Calculated properties

Q: What does DFT-PBEsol give for the (001) surface of MgPd2 in Pnma (16.2 Å film)?
A: The surface energy per unit area is 1.59 J/m².

Q: What does EAM (force field) give for the (110) surface of Fe6Co in I4/mmm (9.9 Å film)?
A: The surface energy per unit area is 1.53 J/m².

Task: estimate the DFT-r2SCAN result for a (001)-oriented surface of MgTaGe (magnesium tantalum germanide) in P4/nmm (14.0 Å film).
Answer: surface energy per unit area 0.92 J/m²

Q: What does DFT-PBEsol give for a (100)-oriented surface of PdZrSb2 (palladium zirconium antimonide) in P4/nmm (4.2 Å film)?
A: The surface energy per unit area is 0.87 J/m².

Q: What does HSE12s give for a (010)-oriented surface of Au6Ag5Ge (gold silver germanide) in C2/m (8.6 Å film) (remark: doubtful: it includes the strain energy of another functional's geometry)?
A: The surface energy per unit area is 0.91 J/m².

Task: estimate the DFT (LDA) result for an intermetallic Pd3AgCu2(10-10) slab in P-3m1 (7.1 Å film) (remark: doubtful: it includes the strain energy of another functional's geometry).
Answer: surface energy per unit area 2.13 J/m²

Task: estimate the DFT-HSE06 result for an intermetallic HfPdIn(10-10) slab in P-62m (13.1 Å film) (remark: doubtful: it includes the strain energy of another functional's geometry).
Answer: surface energy per unit area 1.80 J/m²

Task: estimate the SevenNet-0 (machine-learned potential) result for the (110) surface of WFe2Al in P4/mmm (4.0 Å film).
Answer: surface energy per unit area 2.11 J/m²

Task: estimate the r2SCAN+rVV10 result for an intermetallic RhNi4(001) slab in I4/mmm (8.7 Å film) (remark: doubtful: it includes the strain energy of another functional's geometry).
Answer: surface energy per unit area 2.90 J/m²

Q: What does LDA+SOC give for a uranium trisilicide(311) slab in Pm-3m (12.0 Å film) (remark: doubtful: it includes the strain energy of another functional's geometry)?
A: The surface energy per unit area is 2.13 J/m².

Task: estimate the DFT-PBEsol result for an intermetallic HfIr2In(100) slab in I4/mmm (6.4 Å film).
Answer: surface energy per unit area 2.21 J/m²

Task: estimate the DFT-PBEsol result for a (11-20)-oriented surface of Y2ScN3 (yttrium scandium nitride) in P-3m1 (8.4 Å film).
Answer: surface energy per unit area 2.48 J/m²

Q: What does DFT-PBEsol give for an intermetallic CaMgGa2Al(100) slab in I-4m2 (6.4 Å film)?
A: The surface energy per unit area is 1.09 J/m².

Q: What does DFT-PBEsol give for an intermetallic CaMg5Pt6(010) slab in Cmmm (6.4 Å film)?
A: The surface energy per unit area is 1.59 J/m².

Task: estimate the HISS+SOC result for a (11-20)-oriented surface of Cs2PbF6 (cesium lead fluoride) in P-3m1 (12.8 Å film) (remark: doubtful: it includes the strain energy of another functional's geometry).
Answer: surface energy per unit area 0.22 J/m²

Task: estimate the LDA+SOC result for the (001) surface of Cr2ZrS4 in C2/m (5.4 Å film) (remark: doubtful: it includes the strain energy of another functional's geometry).
Answer: surface energy per unit area 0.38 J/m²

Task: estimate the PET-OMat-S (machine-learned potential) result for a cobalt diselenide(001) slab in Fd-3m (9.6 Å film).
Answer: surface energy per unit area 0.35 J/m²

Task: estimate the PET-OMAD-S (machine-learned potential) result for the (10-11) surface of La2CuAl6Si4 in R-3m (7.2 Å film).
Answer: surface energy per unit area 1.11 J/m²

Task: estimate the DFT (LDA) result for a NaAg2AsO4(100) slab in I-42m (4.9 Å film) (remark: doubtful: it includes the strain energy of another functional's geometry).
Answer: surface energy per unit area 0.64 J/m²

Q: What does r2SCAN+rVV10 give for the (111) surface of Y2Ni6B in Fm-3m (17.8 Å film)?
A: The surface energy per unit area is 1.63 J/m².

Task: estimate the DFT-PBEsol result for a (10-10)-oriented surface of BaY2S3 (barium yttrium sulfide) in P-3m1 (6.9 Å film).
Answer: surface energy per unit area 1.38 J/m²

Task: estimate the DFT (LDA) result for an intermetallic Sr3Ca4Zn(110) slab in P4/mmm (8.2 Å film) (remark: doubtful: it includes the strain energy of another functional's geometry).
Answer: surface energy per unit area 0.67 J/m²

Task: estimate the DFT-PBEsol result for an intermetallic Ca3Mg3In2Ga(10-10) slab in P-62m (20.6 Å film).
Answer: surface energy per unit area 0.91 J/m²

Q: What does HISS give for the (010) surface of MgCdSSe in Cm (6.3 Å film) (remark: doubtful: it includes the strain energy of another functional's geometry)?
A: The surface energy per unit area is 0.48 J/m².

Task: estimate the SOGGA result for a Hf2CSb(11-20) slab in R-3m (5.1 Å film) (remark: doubtful: it includes the strain energy of another functional's geometry).
Answer: surface energy per unit area 2.21 J/m²

Q: What does DFT-HSE06 give for an intermetallic PtAuGa2(010) slab in Pmc2_1 (12.7 Å film) (remark: doubtful: it includes the strain energy of another functional's geometry)?
A: The surface energy per unit area is 1.26 J/m².

Task: estimate the DFT-r2SCAN result for a (100)-oriented surface of NaLi2AgI4 (sodium lithium silver iodide) in I-42m (16.5 Å film) (remark: doubtful: it includes the strain energy of another functional's geometry).
Answer: surface energy per unit area 0.32 J/m²

Task: estimate the PET-OMat-S (machine-learned potential) result for an intermetallic PtPdIn(010) slab in C2/m (4.1 Å film).
Answer: surface energy per unit area 1.22 J/m²

Q: What does DFT-r2SCAN give for an Y3GeTe2(11-20) slab in P-3m1 (8.5 Å film)?
A: The surface energy per unit area is 1.07 J/m².

Q: What does PBEsol+D3(BJ) give for an ordered GaP0.4Sb0.6(100) slab in Imm2 (4.1 Å film) (remark: doubtful: it includes the strain energy of another functional's geometry)?
A: The surface energy per unit area is 0.77 J/m².

Task: estimate the DFT-HSE06 result for a L21 ZrCo2Al(110) slab (10.6 Å film) (remark: doubtful: it includes the strain energy of another functional's geometry).
Answer: surface energy per unit area 2.04 J/m²

Task: estimate the DFT-r2SCAN result for the (10-10) surface of MnFeSi in P-62m (21.8 Å film).
Answer: surface energy per unit area 2.29 J/m²